First-principles data

formula	space group	case	theory	average distance from Hf to its 4 nearest neighbors [Å]
Zr2HfGeO8	P-1	2 + 2 superlattice	DFT (r2SCAN)	1.980